Simulation summary

formula & symmetry & case & functional & remark & result & experiment \\
\hline
rock-salt NaCl & Fm-3m & (110) surface, 4.0 Å film & PET-MAD-S 1.6 (machine-learned potential) & - & surface energy 0.35 J/m2 & NaCl (Fm-3m): surface energy 0.3 J/m² (single crystal) \\
trigonal AlIn$_{2}$NP$_{2}$ & P3m1, #156 & (11-20)-oriented surface, 3.8 Å slab & DFT-HSE06 & - & calculated smallest direct gap 2.840 eV & - \\
Zn4SSe2Te & P3m1 & neutral Te vacancy, 32-atom cell & HSE06@PBE & - & calculated widest gap near the Fermi level 1.485 eV; calculated gap between filled and empty levels 1.485 eV & - \\
α-HgNa & - & (001)-oriented surface, 8.0 Å slab & DFT-r2SCAN & - & density of states within about 0.2 eV of the Fermi level 0.386 states/eV per atom & - \\
AlGaIn6N8 & Cm, #8 & - & MS2 & - & hole mass (harmonic mean over directions) 0.135 m_e & - \\
monoclinic Zr$_{2}$As$_{3}$P & Pm, #6 & neutral missing As atom (site 4 of 6), 24-atom simulation cell, with respect to the elemental phases & DFT-PBE & - & formation energy 2.36 eV & - \\
Ti2ZnSi & Pmmm & (110) surface, 4.5 Å film & DFT-PBE & - & mean distance to the nearest neighbour 2.638 Å; distance between the film's outermost nuclei 2.949 Å; shortest distance between two atoms 2.554 Å & - \\
NbS2Cl2 & C2/m & neutral Nb vacancy, 30-atom cell & DFT-HSE06 & doubtful & net spin moment of the cell 1 μB & - \\
orthorhombic ZnCd$_{2}$MgS$_{2}$O$_{2}$ & Amm2, #38 & neutral native Zn interstitial, 32-atom simulation cell, with respect to the elemental phases & optB86b-vdW & doubtful: it includes the strain energy of another functional's geometry & formation energy 1.65 eV & - \\
rhombohedral Zr$_{2}$CSe & R-3m, #166 & W incorporated on the Zr sublattice, 1 in every 14 substituted & PET-OMAD-S (machine-learned potential) & - & substitution energy 2.76 eV & - \\
B1 LaTe & - & - & DFT-PBEsol & - & density of states within about 0.4 eV of the Fermi level 0.634 states/eV per atom & - \\
rhombohedral Zn$_{2}$SeTe & R3m, #160 & - & DFT-HSE06 & - & calculated smallest direct gap 1.522 eV & ZnSe0.5Te0.5 (alloy, F-43m): band gap 2.12 eV \\
Y5Ir3 & P4/ncc & Zr substituting for Y (10-fold site), 1 in 20 & DFT-PBE & - & density of states within about 0.4 eV of the Fermi level 0.703 states/eV per atom & - \\
rhombohedral GaLiSe$_{2}$ & R3m, #160 & (11-20)-oriented surface, 10.1 Å slab & DFT (LDA) & - & ionization potential 5.79 eV & - \\
monoclinic TiGe$_{2}$O$_{6}$ & C2, #5 & (001)-oriented surface, 17.6 Å slab & DFT-PBE & - & electron affinity 4.22 eV & - \\
trigonal Sn$_{6}$GaAlZr$_{10}$ & P-31m, #162 & - & MS2 & - & density of states within about 0.4 eV of the Fermi level 0.603 states/eV per atom & - \\
Mg3ZnO4 & P3m1 & - & DFT-r2SCAN & - & calculated widest gap near the Fermi level 2.691 eV; calculated gap between filled and empty levels 2.691 eV & - \\
orthorhombic BiAu$_{3}$ & Pmmn, #59 & (100)-oriented surface, 7.0 Å slab & PBE+D4 & - & work function 4.53 eV & - \\
hexagonal NbBaO$_{3}$ & P6$_{3}$/mmc, #194 & La incorporated on the Ba sublattice (site 1 of 2), 1 in every 6 substituted & DFT-PBE & - & density of states within about 0.4 eV of the Fermi level 0.230 states/eV per atom & - \\
monoclinic NiCoGeSi & P2$_{1}$, #4 & (100)-oriented surface, 9.0 Å slab & DFT (LDA) & doubtful: it includes the strain energy of another functional's geometry & surface energy 1.65 J/m2 & - \\
trigonal Mg$_{2}$SiO$_{4}$ & P-3m1, #164 & N incorporated on the O sublattice (site 1 of 2), 1 in every 24 substituted & DFT-PBE & - & net spin moment of the cell 1 μB; largest spin moment on one atom 0.773 μB & - \\
WTa$_{2}$Si$_{6}$ & - & slab cut parallel to the (001) plane, ~13 Å thick ({0001} of the parent hexagonal lattice), outermost Ta replaced by Nb & RPBE & - & work function 3.85 eV & - \\
RuNiAl2 & P4/mmm & (110) surface, 12.6 Å film & DFT-PBEsol & - & density of states within about 0.2 eV of the Fermi level 0.476 states/eV per atom & - \\
monoclinic Ti$_{3}$Mg$_{2}$O$_{8}$ & C2/m, #12 & (100)-oriented surface, 14.6 Å slab & DFT-PBE & - & surface energy 0.71 J/m2 & - \\
Si-I & - & (001)-oriented surface, d$_{slab}$ = 15.0 Å, hydrogen termination & AM05 & doubtful & electron affinity 4.25 eV & - \\
tetragonal Ni$_{4}$W & I4/m, #87 & - & DFT-PBE & - & lattice constant a 5.745 Å; lattice constant c 3.555 Å; density 11.85 g/cm³; mean distance to the nearest neighbour 2.539 Å; shortest distance between two atoms 2.538 Å & a = 5.73, c = 3.533 Å (β, D1a MoNi4-type) \\
monoclinic AlGa$_{7}$As$_{8}$ & Cm, #8 & Ge incorporated on the As sublattice (site 6 of 6), x_Ge = 6.25% & DFT-PBEsol & - & calculated gap between filled and empty levels 0.000 eV & - \\
cubic PdSe$_{2}$ & Pa-3, #205 & Cu incorporated on the Pd sublattice, 1 in every 8 substituted & DFT-PBE & doubtful: it includes the strain energy of another functional's geometry & substitution energy 0.45 eV & - \\
orthorhombic Zn$_{3}$Hg$_{2}$S$_{4}$Se & Imm2, #44 & - & DFT (LDA) & - & lowest optical phonon at the zone centre (negative if imaginary) 25.37 cm⁻¹ & - \\
monoclinic In$_{5}$AlP$_{3}$As$_{3}$ & Pm, #6 & - & DFT-PBEsol & - & electron effective mass 0.03 m_e & - \\
rhombohedral Ge$_{2}$SiC & R3m, #160 & - & DFT-PBEsol & - & calculated band gap 0.00 eV & - \\
hexagonal MgLi$_{5}$ & P-62m, #189 & (10-10)-oriented surface, 9.1 Å slab & MEAM (force field) & doubtful & surface energy 0.39 J/m2 & - \\